First-principles data

With r2SCAN, we obtain for MAX-phase Zr$_2$GaC an unscreened Drude ħω_p of 3.96 eV, a minimum principal-axis bare plasma energy ħω_p,min of 1.95 eV, a fraction of incident sunlight absorbed by an opaque specimen of 49 %, a daylight transmission at 10 nm thickness of 29 % and an average interband ε₂ between 800 and 2500 nm of 21.